When Zn on Cu's site in KCu3Te2 in C2/m (site 4i at 0.09 0 0.41) is calculated with r2SCAN with HSE06 band edges, the ε(+1/0) − Ev is 0.73 eV, the Ec − ε(+1/0) is 0.63 eV, the ε(0/-1) − Ev is 0.84 eV and the Ec − ε(0/-1) is 0.52 eV. When the (010) surface of Ta3ZnN in Cmcm (ending in Zn over 2 Ta) is calculated with r2SCAN meta-GGA, the work function φ is 4.55 eV. We ran r2SCAN with HSE06 band edges on praseodymium incorporated on the strontium sublattice in trigonal SrGeTeO₆ in P312, trigonal (in the growth that favours it most) (remark: further charges may be stable) and found that its formation energy in the +1 charge state with the Fermi level at the valence band maximum is -3.18 eV and its formation energy in the -1 charge state with the Fermi level at the valence band maximum is 6.31 eV. When the (100) surface of orthorhombic Ca2Si in Pnma (ending in Ca over Ca and 2 Si, from the bulk band edges) is calculated with r2SCAN meta-GGA, the electron affinity is 1.83 eV. When the (010) face of orthorhombic Al₂SrSiO₃N₂ in P2₁2₁2₁, orthorhombic (Sr termination above N (out of AlN), Al (out of AlN) and O) is calculated with r2SCAN meta-GGA, the position of filled surface states above the valence band edge is 1.66 eV, the empty surface state depth below EC is 0.71 eV and the mean tensile surface stress (τ11 + τ22)/2 is -1.3 N/m. We ran r2SCAN on a learned potential's paths on vacancy-mediated tin self-diffusion in orthorhombic SnGe₃O₈ in Immm, orthorhombic (ion charge: 4, path: the easiest) and found that its diffusion barrier along a path using only the mobile ion's own lattice sites is 5.60 eV. When monoclinic Mn₃(PO₄)₂ (manganese(II) phosphate) in P2₁/c, monoclinic is calculated with r2SCAN+U, the E_f is -2.43 eV/atom. Experimentally, Mn3(PO4)2 (amorphous) has a formation enthalpy of -737.5 kcal/mol, or -2.46 eV/atom (amorphous or colloidal precipitate). We ran r2SCAN meta-GGA on the (10-11) face of hexagonal GaNbTiC in P-6m2, hexagonal (a half layer of C termination above Ga and Ti) and found that its work function φ is 4.34 eV. When aluminum incorporated on the zirconium sublattice paired with hafnium incorporated on the zirconium sublattice in monoclinic zirconia in P2₁/c, monoclinic is calculated with HSE06 hybrid DFT, the magnetic moment (q = 0) is 1 Bohr magnetons and the magnetic moment (q = -1) is 0 Bohr magnetons. When the (001) surface of NdFe2Si2 in I4/mmm (ending in half a plane of Nd over Si) is calculated with r2SCAN meta-GGA, the E_surf is 1.86 J/m^2. We ran r2SCAN meta-GGA on lanthanum incorporated on the hafnium sublattice paired with lanthanum incorporated on the hafnium sublattice in orthorhombic HfO₂ (hafnium oxide) in Pca2₁, orthorhombic (remark: the host may rearrange around La_Hf–La_Hf(+2); the host may rearrange around La_Hf(+1)) and found that its complex binding energy for La_Hf• + La_Hf• → (La_Hf–La_Hf)•• (energy released on pairing) is -0.01 eV. We ran r2SCAN+rVV10 on orthorhombic CaHAsO₄·H₂O in Pbcn, orthorhombic and found that its electron affinity (EA) of a single layer is 3.07 eV, its layer thickness between outermost atomic planes is 6.58 Å, its interlayer distance in the bulk crystal is 7.88 Å and its closest interlayer contact distance is 1.82 Å. We ran HSE06 hybrid DFT on magnesium incorporated on the yttrium sublattice in monoclinic Ga₂Y₄O₉ in P2₁/c, monoclinic (site 4e at 0.27 0.1 0.8) and found that its ε(0/-1) − Ev is 0.88 eV and its Ec − ε(0/-1) is 4.45 eV. We ran HSE06 hybrid DFT on lithium incorporated on the zinc sublattice in rhombohedral Ga₄ZnAs₄S in R3m, rhombohedral and found that its ε(0/-1) − Ev is 0.04 eV and its Ec − ε(0/-1) is 1.39 eV. We ran r2SCAN meta-GGA on the (10-11) face of rhombohedral nickel(II) sulfide (S termination above Ni and, on the other side, 2 S termination above 2 Ni) and found that its mean surface excess energy per unit area is 0.71 J/m^2 and its average isotropic surface stress (positive = tensile) is 0.7 N/m. We ran r2SCAN meta-GGA on the (101) face of orthorhombic NiZn₂O₄ in Imma, orthorhombic (a half layer of Zn termination above Zn and 4 O) and found that its E_surf is 1.25 J/m^2.